First-principles data

At the PET-OMat-S (machine-learned potential) level, a nanosheet of PtS2SeSnTe shows an alloy formation energy referenced to the corresponding SnPtS2Se2 and SnPtS2Te2 sheets of 3.160 meV per atom.